| Formula | Symmetry | Case | Theory | Remark | Result |
|---|---|---|---|---|---|
| vapor-phase conversion of Zn(C2H5)2 and NH2 into Zn(CH3CH)(C2H5) and NH3 by an abstraction mechanism | - | - | CCSD(T)//ωB97X-D3(BJ) | - | Δ_rH(298 K) -47.6 kJ mol⁻¹ |
| rhombohedral LaAlO3 | R-3c | Ge migration by the interstitial mechanism, path: the lowest for long-range travel, charge 0 | GGA-PBEsol | depends on the cell's size; not checked against measurements | diffusion energy barrier 2.06 eV |
| 4H-SiC | - | Rh(i) center, 4H polytype, charge +3, atom: Si with 4 C at 1.76 to 2.01 Å and 1 Rh at 2.18 Å, 2.2 Å from the defect | PBEsol ΔSCF on r2SCAN geometries | such values missed their lab check; the frozen core may make Si's shifts 10 to 20% too large | Si 2p BE shift referenced to the same crystallographic site in the pristine host 1.87 eV; Si 2p BE shift referenced to the mean over Si sites in the pristine host 1.89 eV |
| amorphous indium gallium oxide with an atomic In:Ga ratio of 3:1 | - | O atom (bonded to 2 In and 2 Ga at 1.91 to 2.24 Å), defect-free, melt-quenched sample 5 | LAK on r2SCAN geometries | such values missed their lab check; a learned potential made the glass | ¹⁷O quadrupolar coupling constant C_Q -3.10 MHz |
| protolytic elimination of HBr from SiBr4 + H2O2 to form SiBr3OOH in the gas phase | - | - | PBE0-D3(BJ)//ωB97X-D3(BJ) | the same calculation in ωB97M-V missed its lab check on activation energies | enthalpy of activation at 298 K (singlet pathway, from separated reactants) 82.1 kJ mol⁻¹ |
| amorphous InGaZnO4 of low density (5.53 g/cm³) | - | O atom (bonded to 1 In and 2 Ga; 3.71 Å from the defect) at interstitial H (charge +1; as a hydroxyl; nearest metals In at 2.5 Å, In at 2.6 Å, Ga at 2.9 Å, In at 3.2 Å and In at 3.5 Å) | r²SCAN | such values missed their lab check; a learned potential made the glass; the sign means little, as η is near 1 | ¹⁷O quadrupolar coupling constant C_Q 5.12 MHz; EFG asymmetry parameter η 0.96 |
| bare m-HfO2(001) surface | - | C atom (in C5H7O2; bonded to O and 2 C; one of 2 alike) of reacted acetylacetone (enol) (split into C5H7O2 (on Hf) and H (on O)), coverage 0.95 × 10¹⁴ cm⁻² | r2SCAN ΔSCF on r2SCAN+rVV10 geometries | not checked against measurements; the surface is metastable, as it has a lower form; other products may be lower; less sure, as electrons probably drifted into a level that the hole pulls down | C 1s XPS binding-energy shift w.r.t. C bonded to O and 2 C in gas-phase 2,4-pentanedione (Hacac), bond lengths C-O 1.25 Å and C-C 1.43 to 1.50 Å 0.26 eV; final-state (screening) part of the C 1s shift (relative to C bonded to O and 2 C in gaseous Hacac, C-O 1.25 Å, C-C 1.43 to 1.50 Å) -1.50 eV |
| Al:HfO2 in the antipolar Pbca phase, 12.5 cation% Al, with compensating V_O on 3.12% of O sites | - | epitaxially strained to the (001) plane of the polar phase at +2% biaxial strain, in its own lowest-energy orientation, single Hf28Al4O62 SQS | HSE06 on r2SCAN+rVV10 geometries | not checked against measurements; a more distorted form of the stress-free polar phase is lower | E_HOMO − E_HOMO(polar Pca2_1 film), anion-aligned 0.08 eV; conduction band edge relative to that of the polar Pca21 film, with levels aligned at the anions 0.06 eV |
| zinc-blende GaAs | F-43m | As(Ga)-N(As) complex, ground-state configuration in each charge state | r²SCAN | - | defect relaxation volume for q = 0 -17.1 Å³; formation energy sensitivity to equibiaxial tensile strain in the (001) plane for the defect with charge 0, ∂E_form/∂ε 89 meV/%; strain sensitivity of the defect formation energy under [110] uniaxial tensile stress, signed minimum over orientations (q = 0) -19 meV/%; dE_f/dε for uniaxial stress ∥ [110] (ε > 0 in tension, q = 0, max. over orientations) 106 meV/% |
| alpha-Al2O3 | R-3c | Mg on Al's site next to Mg on Al's site, charge -1, spin 1/2, about C1 symmetry, nucleus: O with 4 Al at 1.87 to 2.02 Å, 2.51 Å from the atom with the most spin | r2SCAN on HSE06 geometries | in a test radical the isotropic part was over 25% off the all-electron value | Fermi contact hyperfine coupling a_iso of ¹⁷O -20.8 MHz; axial component of the ¹⁷O hyperfine tensor, (A∥ − A_iso)/2 -23.0 MHz |
| c-Si | - | N(Si)-S(Si) complex, charge 0, spin 1/2, about C3v symmetry, nucleus: Si with 4 Si at 2.35 to 2.38 Å, 3.8 Å from the atom with the most spin, mean of 6 alike | DD-PBE0 on HSE06 geometries | the cell is far too small for this state; sensitive to the k-mesh; the isotropic part lacks core polarization | isotropic hyperfine constant a(²⁹Si) -14.2 MHz; axial spin-dipolar term b of the ²⁹Si A-tensor (A∥ = a_iso + 2b) -0.62 MHz |
| MgO | Fm-3m | Hg(Mg) center, total magnetic moment 2 μB for q = +2 and 1 μB for q = +1 | HISS | such values missed their lab check | vertical transition energy for radiative electron capture, initial charge state +2 5.71 eV; vertical photoionization energy for hole emission from charge state +2 2.10 eV |
| Cl transfer to the surface (SiCl4* → SiCl3* + Cl*) on the Si-terminated Mo3Si(110) slab with a preadsorbed N layer of 11.8 atoms nm⁻² | - | 1.35 nm² surface supercell | harmonic transition-state theory on r2SCAN+rVV10//rev-vdW-DF2 | the same calculation in rev-vdW-DF2 missed its lab check on clean surfaces' barriers; the surface itself rearranges; the layer rearranges into a higher form than its reference, and a lower one may exist; the layer rearranges into a lower form than its reference; the layer has a lower arrangement that the search missed; counts from the reactant's rearranged layer; may include a further rebuilding of the surface | 300 °C reverse rate constant per site at unit coverages, log10(k/s⁻¹) -8.6 |
| Ge dangling bond (backed by three Si) with added F near the interface of SiO2 on relaxed Si0.75Ge0.25(001) | - | 0.6 Å deep in Si0.75Ge0.25, measured from interface 2 | r²SCAN | one site in one model; the site was built around H, so may be tight; a lower structure may be missing; not checked against measurements | E_bind(F) referenced to F interstitial 7.1 Å deep in Si0.75Ge0.25, E_F at valence-band maximum of Si0.75Ge0.25, positive for binding 1.80 eV; energy gained by moving F from an interstitial site 7.1 Å into Si0.75Ge0.25 to the bound site, E_F at the gap centre of Si0.75Ge0.25 1.86 eV; ΔE_b (positive if bound) with respect to F_i 7.1 Å deep in the Si0.75Ge0.25, E_F = E_CBM(Si0.75Ge0.25) 1.35 eV |
| water attack on the Si-O bond of SiH3-OH, assisted by H3PO4, in aqueous solution | - | 3 extra explicit H2O, [etchant] = 1 M, associative pathway | LC-ωPBE-D3(BJ)/SMD//B3LYP-D4 | this method missed its lab check | free energy of the pre-reaction complex with respect to the isolated reactants at 25 °C 16.8 kJ mol⁻¹; free energy of the adduct intermediate relative to the isolated reactants at 25 °C 54.0 kJ mol⁻¹; G_rel of the product complex (25 °C, reference: infinitely separated reactants) 19.3 kJ mol⁻¹ |
| gas-phase dissociative electron attachment e⁻ + Sc(allyl)3 → Sc(allyl)2⁻ + allyl | - | - | B2GP-PLYP-D3(BJ)//ωB97X-D3(BJ) | not checked against measurements; a ground state's spin is unsure | E_th (thermochemical, 0 K) 2.61 eV |
| the first transition state in the aqueous cleavage of the Si-C bond of Si(OH)2F-CH2SiH3 (a cluster model of SiC or SiCO) by OH⁻ with N(CH3)4⁺ | - | 3 further explicit waters, etchant at 1 mol/L, its parts already together, associative path; at this point: Si-O forms | ωB97M-V/SMD//B3LYP-D4 | - | Wiberg bond index (WBI) for the Si-C bond to the departing group 0.77; IAO charge on the central Si atom 1.84 e; leaving-carbon IAO charge -1.12 e; forming-bond Si–O Wiberg index 0.15 |
| Ge(100)-(2×1)-H with singly H-terminated dimer atoms | - | reaction Ge-H* + ZrCl4 → Ge-Cl* + ZrHCl3 (ligand's swap with surface hydrogen), surface cell area 1.28 nm² | rev-vdW-DF2//r2SCAN+rVV10 | not checked against measurements | energy of adsorption before reaction, with negative values for bound states -0.48 eV; energy of reaction between isolated reactants and isolated products 1.28 eV; energy of the adsorbed products relative to the separated reactants, before desorption 0.53 eV; desorption energy of the gaseous product 0.75 eV |
| AuAl2 | Fm-3m | free-standing 0.35 nm thick (111) film, 3 atomic layers, both faces Al-terminated and cut 0.87 Å above the next Au layer, 300 K, current along [1-21] | PBEsol + non-self-consistent spin-orbit coupling on rescaled r2SCAN geometries | not checked against measurements | ballistic-limit G/W (chemical potential shift Δμ = -0.2 eV) 4.49 G₀/nm; ballistic-limit G/W (chemical potential shift Δμ = -0.1 eV) 4.47 G₀/nm; ballistic-limit G/W (chemical potential shift Δμ = +0.1 eV) 4.29 G₀/nm; ballistic-limit G/W (chemical potential shift Δμ = +0.2 eV) 3.74 G₀/nm |
| orthorhombic Pca2₁ Hf0.5Zr0.5O2 | - | +3% biaxially strained (101) film, disorder represented by a single Hf16Zr16O64 SQS, concerted polarization flip via Pbcm as the oxygens pass between cations from one side of their plane to the other | GGA-PBEsol | the same calculation in r2SCAN+rVV10 missed its lab check; real films switch at far lower fields | intrinsic coercive field from the maximum slope of the switching path, forward 18.5 MV/cm; intrinsic coercive field from the maximum slope of the switching path, backward 18.4 MV/cm |
| thermal ALD of ZrAl3 on Al-terminated D023-ZrAl3(110) from ZrI4, then Al(CH3)3, then H2 | - | doses: 10 Pa for 2 s then 100 Pa for 10 s then 100 Pa for 10 s, with 5 s purges | a mean-field microkinetic model on RPBE//rev-vdW-DF2 (worse than guessing on published processes) | this model missed its lab check; saturation is unsure, as dense layers rebuild the surface; no growth of ZrAl3, with solid ZrC favoured; that may be false, as this functional puts deposition too far uphill | net growth per cycle (GPC) of Al at 200 °C 0.047 atoms/nm²; net growth per cycle (GPC) of Zr at 200 °C 0.00 atoms/nm² |
| *MoOCl3 → *MoOCl2 + *Cl on Mo(110) predosed with aluminum to 14.3 atoms nm⁻² | - | 1.12 nm² surface supercell | harmonic transition-state theory on RPBE//rev-vdW-DF2 | may be too fast, as any rise to the separated fragments isn't counted | reactive sticking coefficient at 300 °C (log10) 0.0 |
| antiparallel-stacked bilayer MgCl2 (AbC CbA) | - | stacking listed bottom to top, anions in uppercase | LDA | not checked against measurements | stacking energy with respect to AbC AcB 35.53 meV per unit cell; interlayer distance between facing atomic planes 3.547 angstrom |
| t-phase ZrO2 (P42/nmc) with 6.25% Nd (cation-site basis) and 1.56% compensating O vacancies (O-site basis) | - | epitaxially strained to the (111) plane of the polar phase at +2% biaxial strain, in its own lowest-energy orientation, single Zr30Nd2O63 SQS | r2SCAN+rVV10 | not checked against measurements; the tetragonal cell is distorted, and is tetragonal only on average | average high-frequency dielectric constant ε_∞ 4.97 |
| zircon-type ZrSiO4 | - | V(O)-V(Si) complex, charge -3, spin 1/2, about Cs symmetry, nucleus: O with 1 Si at 1.63 Å and 2 Zr at 2.16 to 2.23 Å, 2.23 Å from the atom with the most spin | HSE | - | oxygen-17 hyperfine interaction tensor eigenvalue closest to zero -4.86 MHz; principal component of A(¹⁷O) with the second-largest magnitude -5.12 MHz; ¹⁷O principal hyperfine coupling constant (largest in magnitude) -6.02 MHz; core contribution to the ¹⁷O Fermi contact term -0.43 MHz |
| thermal ALD of CuAl2 on Al/Cu-terminated θ-CuAl2(101) from [Cu(iPr-amd)]2, then AlI3, then H2 | - | doses: 10 Pa for 2 s then 100 Pa for 10 s then 100 Pa for 10 s, with 5 s purges, iPr-amd: N,N'-diisopropylacetamidinate | a mean-field microkinetic model on rev-vdW-DF2 (worse than guessing on published processes) | this model missed its lab check; growth from the precursor alone may be false; the precursor already loosens a ligand as it lands; the model has no sink for the precursor's carbon, so any that stays limits growth; saturation is unsure, as dense layers rebuild the surface; unlimited, CVD-like growth from an endless supply of gas, off the film's composition, with solid C favoured | net growth per cycle (GPC) of Al at 400 °C 0.00 atoms/nm²; net growth per cycle (GPC) of Cu at 400 °C 6.0 atoms/nm² |
| β-Si3N4(0001) with 6.0 NH2 and 6.0 NH per nm² | - | reaction N-Ta(NMe2)4* + NH3 + NH3 → N-Ta(NH2)(NMe2)3* + HNMe2 + NH3 (co-reactant's ligand exchange; following N-H* + Ta(NMe2)5 → N-Ta(NMe2)4* + HNMe2; the grafted Ta is bonded to one NH of the surface), 1.50 nm² cell | RPBE//r2SCAN+rVV10 | not checked against measurements | E_ads of both molecules co-adsorbed before reaction, negative when bound 0.06 eV; E(separated products) − E(separated reactants) -0.48 eV; reaction energy at the best site found, after byproduct desorption and relative to the separated reactants -0.64 eV; reaction energy ΔE_r before product desorption, referenced to the separated reactants 0.37 eV; joint desorption energy of the two gaseous products -0.86 eV |
| inward N diffusion step at the Ti5Si3(0001) surface terminated by Si and Ti | - | 10.4 at./nm² of adsorbed N (5 per simulation cell), weakest-bound atom migrating from the shallower (≤ 2.15 Å) to the deeper (2.15–4.3 Å) subsurface region, most stable site in each, others as surface spectators | r2SCAN+rVV10 on rescaled rev-vdW-DF2 geometries | not checked against measurements; the slab may have a lower magnetic state; metastable, as a structure with one of the layer's atoms under the surface lies lower; a lower minimum on the outer side makes the barrier from there higher; not the effective barrier, as the route passes a lower minimum that would trap the atom | E_TS − E_IS without zero-point energy 2.47 eV |
| the reaction HiPr-amd* → iPr-amd* + H* on Al-terminated Ni2Al3(10-11) | - | HiPr-amd: N,N'-diisopropylacetamidine, iPr-amd: N,N'-diisopropylacetamidinate | rev-vdW-DF2 | this method missed its lab check | activation barrier relative to the adsorbed reactant 1.01 eV; energy of the activated complex relative to the reactant in the gas phase -1.28 eV |
| Si2H6* on Si-terminated NbSi2(10-12) precovered by CH3* at 7.8 nm⁻² | - | 1.53 nm² surface supercell | optB88-vdW//rev-vdW-DF2 | the same calculation in rev-vdW-DF2 missed its lab check on clean surfaces; the surface itself rearranges; an adsorbed state may be short-lived; it may split as it lands; may include a further rebuilding of the surface | E_ad (negative = bound) -0.43 eV |
| zinc-blende AlP | F-43m | F(i) center, charge state -1, free-carrier scattering neglected | r2SCAN + T-matrix and Boltzmann transport | this method missed its lab check on dopants that give free carriers; the defect's scattering is probably a little low; rough, as an atom is too loosely held to be harmonic | threshold defect concentration (10% decrease in lattice thermal conductivity κ_lat, 300 K) 5.1e+18 per cm³; threshold defect concentration (50% decrease in lattice thermal conductivity κ_lat, 300 K) 7e+19 per cm³ |
| hexagonal GeO2 | - | F(O)-Y(Ge) complex, -1 charge state, S = 1/2, symmetry close to C1 | DD-PBE0 on HSE06 geometries | this charge is never the stable one | integrated spin density summed over all F sites 0.13 electrons; integrated spin density summed over all Ge sites 0.50 electrons; integrated spin density summed over all O sites 0.33 electrons; integrated spin density summed over all Y sites 0.04 electrons |